At the DFT-r2SCAN level, a neutral aluminum monovacancy (next to 2 Ag, 4 Al and 6 Ti) in monoclinic intermetallic Ti3AgAl4 (P2/m) (32 atoms/cell) shows a mean radial shift ⟨Δr⟩ of the defect's first neighbours (negative if inward) of -0.018 angstrom and a maximum atomic displacement in the host lattice of 0.115 angstrom.

At the DFT-r2SCAN level, a neutral titanium antisite on the yttrium site in tetragonal yttrium titanium germanide YTiGe (I4/mmm) (30 atoms/cell) shows a mean radial shift ⟨Δr⟩ of the defect's first neighbours (negative if inward) of -0.050 angstrom and a maximum atomic displacement in the host lattice of 0.086 angstrom.

According to DFT-r2SCAN, a neutral Pd vacancy (site 1 of 3) in Pd5Te (Cmmm) (36-atom cell) has a mean radial shift ⟨Δr⟩ of the defect's first neighbours (negative if inward) of -0.068 angstrom and a maximum atomic displacement in the host lattice of 0.160 angstrom.

At the DFT-r2SCAN level, a neutral carbon monovacancy (next to 3 Mo and 1 Si) in hexagonal MoSi2C3 (P6_3mc) (48 atoms/cell) shows a mean radial shift ⟨Δr⟩ of the defect's first neighbours (negative if inward) of -0.153 angstrom and a maximum atomic displacement in the host lattice of 0.203 angstrom.

According to DFT-r2SCAN, a neutral tantalum antisite on the tungsten site in orthorhombic intermetallic Ta2WMo2 (Fmm2) (35 atoms/cell) (remark: doubtful: the result may have an error that comes from the set-up or the analysis) has a mean radial shift ⟨Δr⟩ of the defect's first neighbours (negative if inward) of 0.013 angstrom.

At the DFT-r2SCAN level, a neutral bromine monovacancy (site 1 of 2) in rhombohedral scandium nickel bromide Sc7NiBr12 (R-3) (40 atoms/cell) shows a mean radial shift ⟨Δr⟩ of the defect's first neighbours (negative if inward) of 0.206 angstrom and a maximum atomic displacement in the host lattice of 0.340 angstrom.

At the DFT-r2SCAN level, a neutral titanium antisite on the silicon site in orthorhombic titanium ruthenium silicide TiRuSi (Pnma) (24 atoms/cell) shows a mean radial shift ⟨Δr⟩ of the defect's first neighbours (negative if inward) of 0.096 angstrom and a maximum atomic displacement in the host lattice of 0.229 angstrom.

At the DFT-r2SCAN level, a neutral tantalum monovacancy in tetragonal scandium hafnium tantalum oxide ScHfTaO6 (P4_2nm) (36 atoms/cell) shows a mean radial shift ⟨Δr⟩ of the defect's first neighbours (negative if inward) of 0.269 angstrom and a maximum atomic displacement in the host lattice of 0.853 angstrom.

According to DFT-r2SCAN, a neutral W vacancy in WPt6Ag (P4/mmm) (32-atom cell) has a mean radial shift ⟨Δr⟩ of the defect's first neighbours (negative if inward) of -0.003 angstrom and a maximum atomic displacement in the host lattice of 0.036 angstrom.

At the DFT-r2SCAN level, a neutral lead monovacancy (next to 4 S and 2 Se) in monoclinic SnPbSSe (P2/m) (32 atoms/cell) shows a mean radial shift ⟨Δr⟩ of the defect's first neighbours (negative if inward) of 0.088 angstrom and a maximum atomic displacement in the host lattice of 0.217 angstrom.

According to DFT-r2SCAN, a neutral sodium monovacancy in rhombohedral Li4NaNBr2 (R-3m) (32 atoms/cell) has a mean radial shift ⟨Δr⟩ of the defect's first neighbours (negative if inward) of 0.067 angstrom and a maximum atomic displacement in the host lattice of 0.195 angstrom.

According to DFT-r2SCAN, a neutral aluminum antisite on the phosphorus site (site 3 of 4) in triclinic ordered Ga1.5Al0.5NP (P1) (32 atoms/cell) has a mean radial shift ⟨Δr⟩ of the defect's first neighbours (negative if inward) of 0.158 angstrom and a maximum atomic displacement in the host lattice of 1.222 angstrom.

At the DFT-r2SCAN level, a neutral sulfur monovacancy (next to 6 Y) in tetragonal yttrium scandium sulfide Y4ScS5 (I4/mmm) (50 atoms/cell) shows a mean radial shift ⟨Δr⟩ of the defect's first neighbours (negative if inward) of -0.013 angstrom and a maximum atomic displacement in the host lattice of 0.044 angstrom.

At the DFT-r2SCAN level, a neutral platinum antisite on the silicon site (site 1 of 3) in tetragonal calcium platinum palladium silicide Ca2PtPd3Si4 (P-4m2) (40 atoms/cell) shows a mean radial shift ⟨Δr⟩ of the defect's first neighbours (negative if inward) of 0.242 angstrom and a maximum atomic displacement in the host lattice of 0.255 angstrom.

According to DFT-r2SCAN, a neutral P-on-As antisite in InB3P2As2 (Amm2) (72-atom cell) has a mean radial shift ⟨Δr⟩ of the defect's first neighbours (negative if inward) of -0.085 angstrom and a maximum atomic displacement in the host lattice of 0.090 angstrom.

According to DFT-r2SCAN, a neutral Cs vacancy (site 2 of 3) in Cs3RbTe2 (P-4m2) (24-atom cell) has a mean radial shift ⟨Δr⟩ of the defect's first neighbours (negative if inward) of 0.125 angstrom and a maximum atomic displacement in the host lattice of 0.181 angstrom.

At the DFT-r2SCAN level, a neutral aluminum monovacancy (next to 3 As and 1 Sb) in monoclinic Al2In5As4Sb3 (Cm) (28 atoms/cell) shows a mean radial shift ⟨Δr⟩ of the defect's first neighbours (negative if inward) of -0.269 angstrom and a maximum atomic displacement in the host lattice of 0.665 angstrom.

At the DFT-PBEsol level, a neutral titanium antisite on the vanadium site (site 2 of 2) in rhombohedral titanium vanadium chromium carbide Ti2V2CrC5 (R3m) (40 atoms/cell) shows a mean radial shift ⟨Δr⟩ of the defect's first neighbours (negative if inward) of 0.028 angstrom.

At the DFT-PBEsol level, a neutral Ga vacancy in MnPd2Ga (P4/mmm) (32-atom cell) shows a mean radial shift ⟨Δr⟩ of the defect's first neighbours (negative if inward) of -0.020 angstrom and a maximum atomic displacement in the host lattice of 0.107 angstrom.

At the DFT-PBEsol level, a neutral iodine monovacancy (2-fold site) in triclinic rubidium manganese iodide RbMnI3 (P-1) (30 atoms/cell) shows a mean radial shift ⟨Δr⟩ of the defect's first neighbours (negative if inward) of 0.190 angstrom and a maximum atomic displacement in the host lattice of 0.937 angstrom.

According to DFT-r2SCAN, a neutral zinc monovacancy (site 2 of 2) in monoclinic magnesium zinc oxide Mg3Zn4O7 (C2/m) (28 atoms/cell) has a mean radial shift ⟨Δr⟩ of the defect's first neighbours (negative if inward) of 0.137 angstrom and a maximum atomic displacement in the host lattice of 0.168 angstrom.

At the DFT-PBEsol level, a neutral barium antisite on the aluminum site in cubic intermetallic BaMnAl3 (Pm-3m) (40 atoms/cell) shows a mean radial shift ⟨Δr⟩ of the defect's first neighbours (negative if inward) of 0.102 angstrom and a maximum atomic displacement in the host lattice of 0.102 angstrom.

At the DFT-r2SCAN level, a neutral sulfur antisite on the mercury site in trigonal ordered Mg0.25Cd0.5Hg0.25S (P3m1) (32 atoms/cell) shows a mean radial shift ⟨Δr⟩ of the defect's first neighbours (negative if inward) of 0.141 angstrom and a maximum atomic displacement in the host lattice of 1.673 angstrom.

According to DFT-PBEsol, a neutral gallium antisite on the hafnium site (site 2 of 2) in hexagonal GaHf4AsN2 (P-6m2) (32 atoms/cell) has a mean radial shift ⟨Δr⟩ of the defect's first neighbours (negative if inward) of 0.081 angstrom and a maximum atomic displacement in the host lattice of 0.241 angstrom.